First-principles data

At the DFT-PBE level, Cd_Lu^{0} in spinel CdLu2Se4 (relative to the pure elements, supercell of 28 atoms) (remark: doubtful: it includes the strain energy of another functional's geometry) shows a formation energy E_f of 4.4 eV. At the DFT-PBE level, N_C (site 5 of 5) in C5Si4Sn in R3m, #160 (1 out of 15) shows a lattice parameter along the a axis of 3.190 angstrom, a c of 39.31 angstrom, an average distance from the dopant site to its 4 nearest neighbors of 1.956 angstrom and a per-atom volume change ΔV/V0 of -0.488 %. According to DFT (r2SCAN), Vac_Pt^{0} in LiMg2Pt in Fm-3m, #225 (relative to the pure elements, supercell of 32 atoms) has a formation energy E_f of 3.1 eV. According to DFT-PBEsol, alpha-Zr(10-10) surface (thickness t = 8.3 Å) has an electron work function of 4.5 eV. In the lab, Zr (P63/mmc) shows a work function of 3.9 eV (thermionic emission). At the DFT-PBE level, N3NbTa2 in P-6, #174 shows a K0 of 295 GPa. According to RPBE+D3, Al4Cu(001) surface in Immm, #71 (thickness t = 21.1 Å) has a computed band gap of 0.0 eV. According to revTPSS, a neutral N vacancy in Ta3CN2 in R32 (24-atom cell) has a density of electronic states g(E) within roughly 0.4 eV on either side of the Fermi level of 0.422 states/eV per atom. At the rev-vdW-DF2 level, Mo_W^{0} in MoS3TeW in P3m1, #156 (cell size N_atoms = 24) shows a computed max. energy gap near EF of 0.503 eV and a computed gap between the highest occupied and lowest unoccupied levels of 0.503 eV.